Computed values

Within DFT (r2SCAN), intermetallic ZrBe (Cmcm) is found to have a ρλ along the worst axis of 21.1 ×10⁻¹⁶ Ω m².